r2SCAN+rVV10//rev-vdW-DF2 run on gaseous Er2(OtBu)2(C5H5)4 in the saturated vapor over solid Er2(OtBu)2(C5H5)4, molecular crystal, space group P21/c, 2 formula units per primitive cell (remark: the same calculation in rev-vdW-DF2 missed its lab check on differences between like compounds; melting and decomposition are ignored; a very soft mode may overstate the entropy and pressure) finished: mol. frac. at temp. where VP is 1 Torr = 0.037
r2SCAN+rVV10 run on polar orthorhombic (Pca21) ZrO2 with Mg on 6.25% of the cation sites and Nb on 12.5% of the cation sites, stress-free, one quasi-random Zr26Nb4Mg2O64 cell, uniform polarization reversal through the tetragonal structure (remark: this method missed its lab check; real films switch at far lower fields) finished: forward intrinsic coercive field (maximum-slope estimate from the switching path) = 6.8 MV/cm, theoretical intrinsic coercivity from the steepest slope of the polarization-reversal path, backward = 9.7 MV/cm